- Pd2NiAu in P4/mmm: r2SCAN magnetic moment 0.38 μB per atom
- Ti₄VIr₃ in I4/mmm, (100) surface plane, 6.5-Å-thick slab: HSE06 magnetic moment 0.47 μB per atom
- Y₃Co₂Zn in P4/mmm: mBEEF magnetic moment 0.18 μB per atom
- NiSeO₃ in Pnma: LDA (remark: not the ground state) magnetic moment 0.40 μB per atom
- Fe₄Ir₄Mn₄Al₃Ga in P4̄3m: PBEsol magnetic moment 1.46 μB per atom
- Ru₂Co₃ in Immm, (110) surface plane, 8.4-Å-thick slab: LDA magnetic moment 0.94 μB per atom
- β-RbCrCl₃ in C2/m, (100) surface plane, 6.0-Å-thick slab: HSE06 (remark: not the ground state) magnetic moment 0.80 μB per atom
- Cs₂RbMnO₄ in Imm2, (100) surface plane, 15.7-Å-thick slab: r2SCAN magnetic moment 0.25 μB per atom
- MoFe₂B₄ in Immm, (001) surface plane, 18.8-Å-thick slab: PBEsol magnetic moment 0.28 μB per atom
- CaCoO₂ in Cmmm: r2SCAN+rVV10 magnetic moment 0.75 μB per atom
- FePdNi3 in P-1, (001) surface, 10.7 Å film: r2SCAN magnetic moment 1.16 μB per atom
- tetrataenite (FeNi), (110) surface plane, 10.5-Å-thick slab: vdW-DF magnetic moment 1.66 μB per atom
- CsKMoOF₅ in Imm2: LDA magnetic moment 0.11 μB per atom
- MnRhP in Pnma, (001) surface plane, 7.0-Å-thick slab: HSE06 magnetic moment 1.25 μB per atom
- K₂NiO₂, slab model of the (110) surface, ~11 Å thick: N12-SX magnetic moment 0.40 μB per atom
- NiVO₄ in C2/m, (110) surface plane, 10.5-Å-thick slab: PBEsol magnetic moment 0.06 μB per atom